Computed values

Compound; System; Functional; Remark; Minimum Nb–Ti interatomic distance [Å]
Nb_Ti defect 1.0 Å beneath the Si-terminated (111) surface of C54-TiSi2; axes chosen so that a < b < c; rev-vdW-DF2; the clean surface is partly reconstructed; 3.15